GGA-PBEsol predicts that the band of the antisymmetric Si-C stretch of CH3 bonded to Si (mixed with the rock of CH3 bonded to Si; 2 modes per cell) at the reacting site after the step Si-H* + SiMe3(NMe2) → Si-SiMe3* + HNMe2 on Si(110) with 100% of its topmost atoms present as Si–H (one H each) (1.3 nm² cell) (remark: not checked against measurements; the product may have lower forms; rough, from few k-points) has an infrared intensity per cell, sum of the two in-plane polarizations of 9.6 km/mol.
rev-vdW-DF2 gives the band of the Si-O stretch of OH bonded to Si (mixed with the motion of the slab's own bonds; bend of OH bonded to Si; the higher in wavenumber of 2 such; 4 modes per cell) at the reacting site before the step Ga-O-H* + HfCl4 → Ga-O-HfCl3* + HCl (earlier: GaMe3 binds at O-H and loses Me as CH4, then H2O replaces the grafted group's Me with OH, releasing CH4 (twice)) on Q³ α-cristobalite SiO$_{2}$(101) surface (4.9 SiOH nm⁻²) (1.6 nm² cell) (remark: not checked against measurements) a per-cell infrared absorption intensity for light polarized normal to the surface of 42 km/mol.
r²SCAN+rVV10 gives the band of the C-C stretch of CH3 bonded to C (mixed with the N-C stretch of CH3 bonded to N; the 2nd highest in wavenumber of 3 such; 2 modes per cell) at the reacting site after the step Hf(NEtMe)4 → Hf(NEtMe)3* + NEtMe* on bare β-Si3N4(0001) (1.5 nm² cell) (remark: not checked against measurements; the product may have lower forms) a per-cell infrared absorption intensity for light polarized normal to the surface of 15 km/mol.
GGA-PBEsol predicts that the band of the bend of GeH bonded to three Ge (8 modes per cell) at the reacting site after the step Ge-H* + MoO2Cl2 → Ge-MoO2Cl* + HCl on Ge(111), with one H on each top Ge atom (1.2 nm² cell) (remark: not checked against measurements; the product may have lower forms) has a per-cell infrared absorption intensity for light polarized normal to the surface of 0.2 km/mol.